First-principles data

NbRhCo₄ (space group F4̄3m)
functional: DFT (r2SCAN)
remark: doubtful
minimum optical phonon frequency ω_min at the Γ point (imaginary modes negative): 110.9 cm^-1

TiOs₂Sn (space group Fm3̄m)
functional: HSEsol
minimum optical phonon frequency ω_min at the Γ point (imaginary modes negative): 189.8 cm^-1

Sc4PTe4 (space group C2/m)
functional: DFT (r2SCAN)
minimum optical phonon frequency ω_min at the Γ point (imaginary modes negative): 68.56 cm^-1

CsZnAs (space group P-6m2)
functional: vdW-DF3-opt2
minimum optical phonon frequency ω_min at the Γ point (imaginary modes negative): 61.54 cm^-1

Al2NP (space group Pmn21)
functional: DFT (r2SCAN)
minimum optical phonon frequency ω_min at the Γ point (imaginary modes negative): 108.5 cm^-1
average lattice thermal conductivity at 300 K: 35.55 W m-1 K-1
isotropic average of the lattice thermal conductivity tensor at 300 K in the absence of isotopic disorder: 35.56 W m-1 K-1

GeS2 (space group I-42d), -1.2% uniaxial strain along [110]
functional: DFT (r2SCAN)
minimum optical phonon frequency ω_min at the Γ point (imaginary modes negative): 101.6 cm^-1

ZrTaSi₂ (space group P2₁/m)
functional: DFT (PBEsol)
minimum optical phonon frequency ω_min at the Γ point (imaginary modes negative): 99.11 cm^-1
λe-ph: 0.503
conduction-electron mean free path at 300 K: 4.987 nm

HfZn₃ (space group Pm3̄m)
functional: SOGGA
minimum optical phonon frequency ω_min at the Γ point (imaginary modes negative): 117.2 cm^-1

SrOs₂O₆ (space group P3̄1m), (0001) plane strained biaxially by +1.5%
functional: DFT (PBEsol)
minimum optical phonon frequency ω_min at the Γ point (imaginary modes negative): 103.0 cm^-1

Ca₃WO₆ (space group C2/m), uniaxial strain ε = -1.5% along [100]
functional: DFT (r2SCAN)
minimum optical phonon frequency ω_min at the Γ point (imaginary modes negative): 16.99 cm^-1
average high-frequency dielectric constant: 4.046
mean long-wavelength refractive index: 2.011

TaW3Mo4 (space group Pmmm), +1.5% biaxial strain in the (100) plane, other dimensions held
functional: DFT (r2SCAN)
minimum optical phonon frequency ω_min at the Γ point (imaginary modes negative): 95.77 cm^-1

ordered LiZnP₀.₅Sb₀.₅ (space group R3m)
functional: DFT (r2SCAN)
minimum optical phonon frequency ω_min at the Γ point (imaginary modes negative): 67.23 cm^-1

Ga2NSb (space group P-4m2)
functional: DFT (PBEsol)
minimum optical phonon frequency ω_min at the Γ point (imaginary modes negative): 32.92 cm^-1

TaRhNiLi (space group I-4m2)
functional: DFT (r2SCAN)
minimum optical phonon frequency ω_min at the Γ point (imaginary modes negative): 167.8 cm^-1

Pd₄AuSn (space group C2/m), uniaxial strain ε = -1.5% along [001]
functional: hybrid DFT (HSE06)
minimum optical phonon frequency ω_min at the Γ point (imaginary modes negative): 94.23 cm^-1

Al₅NP₃As (space group Imm2)
functional: DFT (r2SCAN)
minimum optical phonon frequency ω_min at the Γ point (imaginary modes negative): 89.78 cm^-1
average lattice thermal conductivity at 300 K: 23.06 W m-1 K-1
isotropic average of the lattice thermal conductivity tensor at 300 K in the absence of isotopic disorder: 23.06 W m-1 K-1

CsBaCO₃F (space group P6̄m2)
functional: DFT (PBEsol)
minimum optical phonon frequency ω_min at the Γ point (imaginary modes negative): 67.20 cm^-1
average high-frequency dielectric constant: 2.597
mean long-wavelength refractive index: 1.611
birefringence (ne − no): -0.111

ordered Sn₀.₅Ge₀.₅O₂ (space group Pmmm), uniaxial strain ε = +4.5% along [100]
functional: DFT (r2SCAN)
minimum optical phonon frequency ω_min at the Γ point (imaginary modes negative): 96.90 cm^-1

SrSn2 (space group P-3m1)
functional: hybrid DFT (HSE06)
minimum optical phonon frequency ω_min at the Γ point (imaginary modes negative): 95.82 cm^-1

ScInOSe₂ (space group P4/nmm)
functional: hybrid DFT (HSE06)
minimum optical phonon frequency ω_min at the Γ point (imaginary modes negative): 21.97 cm^-1

AgMg₂AlSe₄ (space group I4̄2m)
functional: DFT (r2SCAN)
minimum optical phonon frequency ω_min at the Γ point (imaginary modes negative): 47.54 cm^-1
average high-frequency dielectric constant: 5.043
average lattice thermal conductivity at 300 K: 2.691 W m-1 K-1
lattice thermal conductivity perpendicular to the c axis at 300 K: 2.648 W m-1 K-1
c-axis κ_lat at 300 K: 2.777 W m-1 K-1
isotropic average of the lattice thermal conductivity tensor at 300 K in the absence of isotopic disorder: 2.726 W m-1 K-1

YMn₂Si₂ (space group I4/mmm), constrained to the ScMn₂Si₂ lattice
functional: DFT (r2SCAN)
remark: doubtful
minimum optical phonon frequency ω_min at the Γ point (imaginary modes negative): 196.7 cm^-1

GaAl₂BSb₄ (space group R3m)
functional: PET-OMat-S (machine-learned potential)
minimum optical phonon frequency ω_min at the Γ point (imaginary modes negative): 40.52 cm^-1

In6NbSbTe4 (space group C2/m)
functional: DFT (r2SCAN)
minimum optical phonon frequency ω_min at the Γ point (imaginary modes negative): -133.7 cm^-1